Computed values

Cmcm ZrSi(001) on P63mc AlN(11-20), fit 2
functional: r2SCAN+rVV10
remark: this method failed a lab check: work of separation
work of separation: 1.74 J/m²

Mn5Co4B2 [I41/amd, No. 141]
functional: r²SCAN
volume: 10.5 Å³/atom

orthorhombic Li3PO4(100)/orthorhombic Mg2SiO4(100) interface
functional: r2SCAN+rVV10 with HSE06 band edges
valence offset (film less substrate): -0.991 eV
conduction offset (film less substrate): 0.191 eV

In0.5Al0.3125Ga0.1875As–Al0.0625Ga0.9375As0.0625Sb0.9375 heterointerface on a (001) InP substrate
functional: HSE06 + spin-orbit coupling
electron barrier from the first layer into the second: 0.574 eV
hole barrier from the first layer into the second: -0.975 eV
calculated first layer's gap: 1.11 eV
calculated second layer's gap: 0.713 eV

CaHfO3–AgNbO3 heterointerface on a (001) SrTiO3 substrate
functional: a dielectric-dependent hybrid + spin-orbit coupling
remark: this method failed a lab check: barrier for electrons
electron barrier from the first layer into the second: -3.30 eV

cubic CdTe(100) on cubic BaSe(100)
functional: r2SCAN+rVV10
work of separation: 0.564 J/m²
shortest distance across: 2.71 Å
interface dipole: 1.41 eV

cubic NbRh3(110)/orthorhombic AlGaN2(100) [wurtzite (11-20)] Schottky contact
functional: r2SCAN+rVV10 with HSE06 band edges
remark: this method failed a lab check: a barrier's change between two metals on one substrate
electron barrier: 2.09 eV
hole barrier: 2.30 eV

Si(100) with a Ga overlayer
functional: r2SCAN with HSE06 band edges
electron barrier: 0.752 eV
hole barrier: 0.367 eV
experiment: Ga on Si: Schottky barrier for electrons 0.72 eV (C-V)

R-3c Al2O3(01-12) on P3221 SiO2(10-11), fit 2
functional: r2SCAN+rVV10
shortest distance across: 1.62 Å

cubic LaB6(111) on orthorhombic NiB(010)
functional: r2SCAN+rVV10
work of separation: 2.04 J/m²
shortest distance across: 1.86 Å
contact potential: -1.16 eV

I4/mmm In(110) on C2/c CaAl4O7(11-1)
functional: r2SCAN+rVV10
shortest distance across: 2.23 Å

cubic FeCo(110)/trigonal MgO2H2(0001) Schottky contact
functional: r2SCAN+rVV10 with HSE06 band edges
remark: this method failed a lab check: a barrier's change between two metals on one substrate
electron barrier: 5.20 eV
hole barrier: 1.34 eV